DFT results

Calculations on a neutral Cs-on-Rb antisite (Cs_Rb) in Cd2RbCsP2 (P-3m1, #164) (supercell of 24 atoms) with evGW0@r2SCAN yield a theoretical widest DOS gap near the Fermi level E_F of 0.830 eV and a theoretical energy of the lowest unoccupied state relative to the highest occupied state of 0.830 eV.
With mBJ, we obtain for Ni replacing N (Ni_N) in pyrite platinum dinitride (site fraction 1/16) a theoretical energy of the lowest unoccupied state relative to the highest occupied state of 0.131 eV.
With GGA-PBEsol, we obtain for Ge replacing In (Ge_In) in InPtCoHf (R3m, #160) (site fraction 1/8) an average DOS within approximately ±0.4 eV of the Fermi level of 0.527 states/eV per atom, a spin polarisation in the vicinity of the Fermi level of -0.36 %, a net spin magnetization integrated over the cell of 0.162 μB and a largest local spin magnetic moment μ_spin of 1.212 μB.
Calculations on Mg6In8Ga (R-3) with WC yield a theoretical E_g of 0.00 eV.